First-principles data

Q: What does HSE06 give for TaSmNaKO₅ (P4/nmm, tetragonal)?
A: The largest spin moment on one atom is 5.000 μB.

Task: estimate the r²SCAN+rVV10 result for neutral interstitial C in Pd₉FeZr₂ (P4/mmm, tetragonal) (supercell of 24 atoms) (remark: doubtful: the result may have an error that comes from the set-up or the analysis).
Answer: largest spin moment on one atom 3.153 μB

Q: What does HSE06 give for the (11-20) surface of ZnMoF6 (R-3) (13.0 Å film)?
A: The largest spin moment on one atom is 1.279 μB.

Task: estimate the HSE06 result for PuSrO₄ (R3̄m, rhombohedral).
Answer: largest spin moment on one atom 2.433 μB

Q: What does r2SCAN give for the (110) surface of RbUAuSe3 (Cmcm) (4.0 Å film)?
A: The largest spin moment on one atom is 2.260 μB.

Task: estimate the rev-vdW-DF2+SOC result for an atomically thin sheet of AlMnTe₄ (P2/m, monoclinic) (1-layer slab).
Answer: largest spin moment on one atom 2.978 μB and largest orbital moment on one atom, in size 0.100 μB

Task: estimate the PBEsol result for Nb₄Ag₁₁ZnS₁₆ (I4̄2m, tetragonal).
Answer: largest spin moment on one atom 0.226 μB

Q: What does LDA give for CuNiCoSi (F4̄3m, cubic) (remark: doubtful)?
A: The largest spin moment on one atom is 0.000 μB.

Task: estimate the LDA+U result for the (0001) surface of PuCl3 (P63/m) (4.2 Å film).
Answer: largest spin moment on one atom 4.712 μB

Q: What does DD-RSH-CAM give for a neutral vacant Ca site in Ca₄Sb₂S (I4̄2d, tetragonal) (supercell of 28 atoms)?
A: The largest spin moment on one atom is 0.094 μB.

Q: What does r²SCAN+rVV10 give for AlCrLa₃S₇ (P6₃, hexagonal)?
A: The largest spin moment on one atom is 3.542 μB.

Q: What does PBEsol give for NiPrON (Pmmm, orthorhombic)?
A: The largest spin moment on one atom is 1.506 μB.

Q: What does HLE17 give for a neutral vacant Li site in InLiFr₂Cl₆ (Fm3̄m, cubic) (supercell of 40 atoms)?
A: The largest spin moment on one atom is 0.047 μB.

Q: What does r2SCAN give for a TaVO₄(0 1 0) slab (P2₁/c, monoclinic) (slab thickness = 4.7 Å)?
A: The largest spin moment on one atom is 1.591 μB.

Task: estimate the r²SCAN-L result for MnAuCs₂Br₆ (I4/mmm, tetragonal).
Answer: largest spin moment on one atom 3.884 μB

Task: estimate the PBEsol result for NiBa₂Te₄O₁₀Cl₂ (P1̄, triclinic).
Answer: largest spin moment on one atom 1.497 μB